| formula | space group | case | theory | remark | result |
|---|---|---|---|---|---|
| Li2BaSrBi2 | No. 164 | - | r²SCAN+SOC | doubtful: it includes the strain energy of another functional's geometry | energy of formation -0.99 eV per atom |
| InGa4PSb4 | No. 160 | neutral Ga self-interstitial, 30-atom supercell, referenced to the pure elements | PET-MAD-S 1.6 (machine-learned potential) | - | defect formation energy 1.74 eV |
| ScCoGa3 | Pm-3m | neutral Sc-on-Ga antisite (14-fold site), 30-atom cell, from the pure elements | MACE-MPA-0 (machine-learned potential) | - | defect formation energy -0.08 eV |
| Hf2NiSi2 | No. 12 | - | PBEsol | - | elastic Debye temperature 397.9 K |
| ordered Hf0.5Zr0.5Cr2 | No. 216 | neutral antisite Zr on the Hf sublattice, 24-site supercell | AM05 | - | density of states within about 0.4 eV of the Fermi level 0.815 states/eV per atom |
| CoAuSn4 | No. 123 | - | r²SCAN+rVV10 | - | volume 21.8 Å³ per atom |
| AuSn3Sb | P21/c | (001) surface, 5.9 Å film | r2SCAN | - | work function 4.22 eV |
| B1 CdSe | - | Ag on the Cd site, 1/16 substitution | r2SCAN | - | lattice constant a 5.677 Å; mean distance from the doped site to its 6 nearest neighbours 2.857 Å; change in volume per atom -0.467 % |